Calculated properties

aqueous [PtCl3(OH)2(H2O)]⁻, octahedral, singlet by B3LYP-D4/C-PCM with 12 explicit outer waters (remark: a species may have a lower form) => mean Pt–Cl bond distance 2.362 Å, mean bond length ⟨Pt–OH⟩ 2.005 Å, Pt–water bond distance (avg.) 2.077 Å, total number of HBs donated to the outer solvating waters 3, number of HOH···solute hydrogen bonds from the outer waters 6